Cl2 Eu1 H2 Sr1 in P4mm by r2SCAN shifted to the HSE06 gap → no(589 nm) 1.93, refractive index for 589 nm light polarised parallel to the c-axis 1.90